Computed values

Q: What does DFT-r2SCAN give for BaSc3(BO3)4 (space group R32)?
A: The rms atomic displacement of barium per Cartesian direction at 298 K is 0.091 Å, the rms atomic displacement of scandium per Cartesian direction at 298 K is 0.076 Å, the rms atomic displacement of boron per Cartesian direction at 298 K is 0.078 Å and the rms atomic displacement of oxygen per Cartesian direction at 298 K is 0.095 Å.

Q: What does DFT-r2SCAN give for Lu2GeO5 (space group C2/c)?
A: The rms atomic displacement of lutetium per Cartesian direction at 298 K is 0.070 Å, the rms atomic displacement of germanium per Cartesian direction at 298 K is 0.065 Å and the rms atomic displacement of oxygen per Cartesian direction at 298 K is 0.092 Å.

Task: estimate the DFT-r2SCAN result for Pr3WO6(BO3) (space group P63).
Answer: rms atomic displacement of praseodymium per Cartesian direction at 298 K 0.068 Å, rms atomic displacement of tungsten per Cartesian direction at 298 K 0.060 Å, rms atomic displacement of boron per Cartesian direction at 298 K 0.074 Å and rms atomic displacement of oxygen per Cartesian direction at 298 K 0.089 Å

Q: What does DFT-r2SCAN give for hexagonal La(OH)3?
A: The rms atomic displacement of lanthanum per Cartesian direction at 298 K is 0.087 Å, the rms atomic displacement of oxygen per Cartesian direction at 298 K is 0.114 Å and the rms atomic displacement of hydrogen per Cartesian direction at 298 K is 0.214 Å.